Computed values

Calculations on a Zn atom (bonded to 4 O at 2.02 to 2.12 Å) in amorphous Ga-Zn oxide (Ga:Zn = 1:2) (defect-free, quenched sample 1) with DFT-r2SCAN (remark: such values missed their lab check; a learned potential made the glass) yield a QCC C_Q for Zn-67 of -14.4 MHz and an EFG asymmetry parameter η of 0.72.